Computed values

At the SevenNet-0+D3(BJ) (machine-learned potential) level, rhombohedral GaAlO3 (R3c) shows an atomic volume of 9.2 A^3/atom. According to SevenNet-0+D3(BJ) (machine-learned potential), trigonal In2Ga2Se3Te (P3m1) has an atomic volume of 28.3 A^3/atom.